DFT results

Formula & Case & Functional & Remark & Binding energy (positive if bound) relative to interstitial H 4.3 Å into the β-Ga2O3 (Fermi level at the CBM of β-Ga2O3) [eV] \\
\hline
W on Ga's site with added H near the interface of amorphous Al2O3 on β-Ga2O3(-201) & 0.3 Å from interface 1 on the β-Ga$_2$O$_3$ side & HSE06 & one site in one model; not checked against measurements & 1.32 \\